{"formula": "BaRh2Cd", "sg": "R-3m", "xc": "DFT-HSE06", "formation energy per atom [eV/atom]": -0.29}
{"formula": "tetragonal SnInRu2", "sg": "P4/mmm, no. 123", "xc": "DFT-HSE06", "formation energy per atom [eV/atom]": -0.21}
{"formula": "TiRu2PtAl2", "sg": "Cmmm", "xc": "DFT-r2SCAN", "density [g/cm^3]": 9.924, "mean NN distance [Å]": 2.592, "lattice parameter along the a axis [Å]": 4.283, "unit-cell edge length b [Å]": 12.52, "cell parameter along the c axis [Å]": 3.115, "mean Pt-site bond distance (CN = 8) [Å]": 2.648}
{"formula": "TiSe2", "sg": "P21/m", "xc": "DFT-r2SCAN", "DOS within ~0.4 eV of EF [states/eV per atom]": 0.230, "max. Γ phonon freq. (computed cell) [cm-1]": 318.1}
{"formula": "Ti5Te", "sg": "Cmmm", "case": "at 8 GPa", "xc": "DFT (LDA)", "DOS within ~0.2 eV of EF [states/eV per atom]": 1.382}
{"formula": "triclinic Bi3AgS6", "sg": "P-1, no. 2", "case": "uniaxially strained by +1.6% along [010], zero transverse strain", "xc": "PET-OMat-S (machine-learned potential)", "remark": "without LO-TO splitting", "highest optical phonon frequency at Γ [cm-1]": 294}
{"formula": "tetragonal Bi2EuO4I", "sg": "P4/mmm, no. 123", "xc": "DFT-r2SCAN", "net magnetic moment μ [μB/atom]": 0.75}
{"formula": "fluorite-type NiSi2", "case": "biaxially strained by +2% in the (001) plane", "xc": "GFN1-xTB (tight binding)", "strain energy Es [meV per atom]": 0.028, "average in-plane stress (tensile positive) [GPa]": 0.397}
{"formula": "Pb2SnSSe2", "sg": "Imm2", "xc": "DFT-r2SCAN", "mean atomic volume [A^3/atom]": 28.0}
{"formula": "trigonal Nb2ZrSi2C5", "sg": "P3m1, no. 156", "xc": "DFT-HSE06", "formation energy per atom [eV/atom]": -0.03}
{"formula": "rhombohedral Pb4GeSe2Te3", "sg": "R3m, no. 160", "xc": "DFT-HSE06", "theoretical energy gap [eV]": 0.80}
{"formula": "tetragonal Ni5Cr", "sg": "P4/mmm, no. 123", "xc": "DFT-r2SCAN", "mean atomic volume [A^3/atom]": 10.6}
{"formula": "Si5C2Ge3", "sg": "R3m", "case": "at 6 GPa", "xc": "HSE12s", "theoretical energy gap [eV]": 0.00}
{"formula": "trigonal Zn7HgS8", "sg": "P3m1, no. 156", "xc": "PET-MAD-S 1.6 (machine-learned potential)", "C44 [GPa]": 25.45, "Voigt-Reuss-Hill Poisson ratio ν_VRH": 0.318, "longitudinal sound velocity vl (polycrystalline) [km s⁻¹]": 4.882, "shear sound speed (polycrystalline) [km s⁻¹]": 2.521, "ΘD (elastic) [K]": 308.0}
{"formula": "monoclinic VNbGaCrO8", "sg": "Cm, no. 8", "xc": "DFT-HSE06", "max. Γ phonon freq. (computed cell) [cm-1]": 967.4, "maximum local spin moment [Bohr magnetons]": 2.550, "ΔE_mix vs. C2/m CrGaV2O8 and C2/m CrGaNb2O8 [meV per atom]": 10.12}
{"formula": "tetragonal Rh3Pt", "sg": "P4/mmm, no. 123", "xc": "DFT-PBEsol", "DOS within ~0.2 eV of EF [states/eV per atom]": 1.342, "avg. Fermi velocity vF [10⁵ m/s]": 4.139, "ħω_p (directional average) [eV]": 8.197, "basal-plane Drude plasma energy ħω_p [eV]": 8.499, "Drude plasma energy ħω_p along the c axis [eV]": 7.556, "(ρλ)_avg over directions [10⁻¹⁶ Ω m²]": 4.146}